Density: calculated and measured

Na2SO4-III: lab: 2.697 g/cm³ (III, 298 K); 2.696 g/cm³ (III (orthorhombic)) | calculated: DFT-PBE 2.58 g/cm³; DFT-r2SCAN 2.74 g/cm³; DFT-PBEsol 2.701 g/cm³; DFT-HSE06 2.67 g/cm³
Nb2BN (Cmcm): lab: 7.85 g/cm³ (orthorhombic, powder, X-ray density, nitrogen-deficient Nb2BN(1-x), X-ray diffraction) | calculated: DFT-PBEsol 8.06 g/cm³; DFT-r2SCAN 7.92 g/cm³; DFT-PBE 7.86 g/cm³; r²SCAN+rVV10 7.95 g/cm³
rock-salt TiO: lab: 4.93 g/cm³ (cubic) | calculated: DFT-PBEsol 5.611 g/cm³; DFT-PBE 5.391 g/cm³; DFT-r2SCAN 5.36 g/cm³; r²SCAN+rVV10 5.42 g/cm³
LiIn (Fd-3m): lab: 5.158 g/cm³ (single crystal, 293 K) | calculated: r²SCAN+rVV10 5.16 g/cm³; DFT-r2SCAN 5.08 g/cm³; DFT-PBEsol 5.195 g/cm³; DFT-PBE 4.933 g/cm³
Rb2Co(SO4)2·6H2O (P21/c): lab: 2.56 g/cm³ (monoclinic, 288 K) | calculated: r²SCAN+U 2.58 g/cm³
alpha-PtO2 (P-3m1): lab: 10.2 g/cm³ | calculated: r²SCAN+rVV10 11.1 g/cm³; r²SCAN+D4 10.84 g/cm³; r²SCAN+U 10.46 g/cm³; HSE06+D3 10.72 g/cm³; DFT-r2SCAN 10.46 g/cm³
Ca3Zn (Cmcm): lab: 2.2 g/cm³ (Re3B type, X-ray density, X-ray diffraction) | calculated: DFT-r2SCAN 2.24 g/cm³; DFT-PBEsol 2.35 g/cm³
CaB2O4 (Pbcn): lab: 2.7 g/cm³ (orthorhombic); 2.702 g/cm³ (I); 2.715 g/cm³ (single crystal, X-ray density, X-ray diffraction) | calculated: r²SCANh 2.72 g/cm³; DFT-PBEsol 2.73 g/cm³; DFT-HSE06 2.67 g/cm³; PBE0 2.68 g/cm³; r²SCAN0 2.74 g/cm³